Relaxed structures from a DFT study of Mn at the coincidence interface of Ir(111) with TiN(001)

They can include metastable forms and reference structures, such as a clean host or a free molecule. Learned potentials proposed many of the starting structures, and made any amorphous part.

A slab (Ir96MnN44Ti44, net moment 4.5 μB), relaxed in r2SCAN with the first 38 atoms held:
185
Lattice="-2.7187 9.4178 0 -10.8748 0 0 0 0 32.82" pbc="T T F"
N -5.937 3.401 12.62
N -4.242 0.839 12.66
N -7.629 5.966 12.664
N -11.836 6.86 12.755
N -9.361 8.602 12.848
N -13.565 9.404 12.761
Ti -6.284 1.342 12.916
N -8.371 1.734 12.872
Ti -3.92 2.897 12.92
Ti -7.946 3.894 12.921
N -10.057 4.355 12.94
N -3.48 5.051 12.913
Ti -5.589 5.459 12.915
N -5.197 7.61 12.901
Ti -2.211 0.412 13.002
Ti -10.405 1.964 12.961
N -1.811 2.458 12.957
Ti -12.258 4.905 12.988
Ti -9.641 6.406 12.987
Ti -3.129 7.415 12.988
Ti -7.311 8.134 12.992
Ti -11.398 8.884 12.959
Ir -7.953 2.192 15.015
Ir -2.466 2.212 15.036
Ir -3.888 4.589 14.987
Ir -5.247 6.966 15.037
Ir -9.377 4.56 15.053
Ir -9.305 9.245 15.056
Ir -5.199 2.216 15.267
Ir -6.604 4.586 15.267
Ir -10.712 6.916 15.329
Ir -7.972 6.931 15.275
Ir -6.56 9.273 15.293
Ir -3.856 9.263 15.343
Ir -10.679 2.202 15.418
Ir -12.03 4.558 15.425
Ir -2.5 6.92 15.391
Ir -12.048 9.262 15.391
Mn -10.51 2.161 4.594
N -2.107 0.398 6.545
N -6.296 1.265 6.502
N -3.814 2.989 6.518
N -8.014 3.858 6.529
N -5.552 5.55 6.517
N -9.761 6.403 6.524
N -3.082 7.263 6.538
N -7.278 8.115 6.514
N -11.475 8.955 6.546
Ti -8.334 1.658 6.649
N -10.501 2.128 6.563
Ti -5.909 3.438 6.643
N -1.364 4.716 6.574
Ti -4.198 0.819 6.652
Ti -1.785 2.598 6.665
Ti -10.142 4.354 6.671
Ti -3.437 5.148 6.705
Ti -7.643 5.971 6.656
Ti -11.86 6.835 6.698
Ti -5.193 7.685 6.689
Ti -9.392 8.518 6.678
Ti -2.712 9.322 6.661
N -4.193 0.839 8.611
Ti -6.296 1.27 8.639
N -8.399 1.696 8.648
Ti -10.506 2.131 8.642
N -5.923 3.412 8.593
Ti -8.047 3.822 8.64
N -7.651 5.976 8.615
N -9.382 8.542 8.649
N -13.586 9.401 8.643
Ti -2.081 0.431 8.659
N -1.721 2.554 8.692
Ti -3.813 2.975 8.655
N -10.132 4.27 8.684
Ti -1.349 4.669 8.71
N -3.449 5.125 8.687
Ti -5.548 5.55 8.657
Ti -9.747 6.405 8.674
N -11.857 6.836 8.656
Ti -3.092 7.268 8.695
N -5.185 7.695 8.668
Ti -7.278 8.12 8.651
Ti -11.489 8.996 8.678
Ti -4.19 0.824 10.709
Ti -8.389 1.713 10.733
Ti -5.923 3.412 10.677
Ti -7.659 5.992 10.712
Ti -11.842 6.852 10.747
Ti -9.369 8.562 10.72
Ti -2.724 9.398 10.75
N -2.1 0.4 10.813
N -6.309 1.269 10.755
N -10.502 2.134 10.838
Ti -1.726 2.542 10.846
N -3.813 2.977 10.777
N -8.037 3.838 10.769
Ti -10.126 4.275 10.812
Ti -3.448 5.107 10.777
N -5.542 5.548 10.773
N -9.747 6.415 10.803
N -3.091 7.265 10.823
Ti -5.192 7.667 10.754
N -7.281 8.116 10.786
N -11.469 8.978 10.801
N -12.222 4.691 10.86
Ir -6.643 1.392 17.389
Ir -8.012 3.75 17.402
Ir -5.252 3.781 17.436
Ir -3.894 1.444 17.459
Ir -1.192 1.411 17.539
Ir -2.561 3.761 17.49
Ir -9.364 6.105 17.483
Ir -6.611 6.121 17.451
Ir -3.924 6.131 17.464
Ir -10.702 8.485 17.533
Ir -7.99 8.466 17.47
Ir -5.258 8.495 17.497
Ir -9.336 1.424 17.554
Ir -10.689 3.768 17.575
Ir -12.053 6.108 17.588
Ir -2.539 8.46 17.58
Ir -10.697 0.631 19.728
Ir -7.966 0.633 19.714
Ir -5.264 0.634 19.657
Ir -2.559 0.632 19.709
Ir -9.322 2.986 19.737
Ir -6.621 2.98 19.652
Ir -3.918 2.986 19.694
Ir -1.195 2.982 19.717
Ir -10.683 5.338 19.749
Ir -7.974 5.332 19.666
Ir -5.271 5.335 19.68
Ir -2.565 5.333 19.715
Ir -12.047 7.691 19.742
Ir -9.329 7.693 19.701
Ir -6.624 7.695 19.676
Ir -3.923 7.687 19.715
Ir -10.7 2.206 21.94
Ir -7.972 2.202 21.933
Ir -5.267 2.203 21.922
Ir -2.548 2.2 21.925
Ir -6.619 4.55 21.926
Ir -12.061 4.557 21.942
Ir -9.331 4.555 21.94
Ir -3.91 4.554 21.926
Ir -10.693 6.91 21.948
Ir -7.978 6.902 21.931
Ir -5.27 6.907 21.921
Ir -2.543 6.905 21.936
Ir -12.055 9.268 21.94
Ir -9.332 9.262 21.926
Ir -6.627 9.265 21.922
Ir -3.904 9.26 21.93
Ir -9.338 1.415 24.143
Ir -6.619 1.412 24.138
Ir -3.908 1.413 24.133
Ir -1.188 1.414 24.133
Ir -10.699 3.769 24.143
Ir -7.976 3.767 24.146
Ir -5.265 3.765 24.142
Ir -2.549 3.768 24.139
Ir -12.061 6.124 24.146
Ir -9.336 6.121 24.149
Ir -6.622 6.118 24.135
Ir -3.909 6.122 24.138
Ir -10.695 8.479 24.144
Ir -7.981 8.475 24.135
Ir -5.269 8.475 24.133
Ir -2.546 8.478 24.135
Ir -10.704 0.629 26.306
Ir -7.98 0.629 26.314
Ir -5.264 0.622 26.312
Ir -2.546 0.629 26.305
Ir -9.341 2.983 26.314
Ir -6.623 2.978 26.317
Ir -3.907 2.979 26.309
Ir -1.188 2.982 26.308
Ir -10.702 5.337 26.312
Ir -7.981 5.335 26.316
Ir -5.264 5.333 26.31
Ir -2.546 5.339 26.31
Ir -12.063 7.693 26.308
Ir -9.338 7.692 26.315
Ir -6.623 7.686 26.308
Ir -3.907 7.694 26.305
